First-principles data

1. Ga₂Sc₄O, (100) film, slab thickness of about 8 Å, surface indexed in the ordered cell: HSE06 calculated band gap 0.0 eV
2. Ti2PSb (space group P63/mmc), Cd substituting for Sb, 12.5% Cd: r2SCAN+rVV10 density of states within about 0.4 eV of the Fermi level 0.528 states/eV per atom
3. BaSrPd2Pb6 (space group Amm2): PBEsol volume 29 Å³ per atom
4. orthorhombic CuLaO₃(010) slab (space group Pbcm, orthorhombic), 6.3 Å thick layer: HSE06 electron affinity 3.6 eV